First-principles data

1. tetragonal SnZnNa2S4 (I-4, #82): HSE06 hybrid DFT calculated bandgap energy 3.10 eV; vs measured: band gap = 3.1 eV (tetragonal)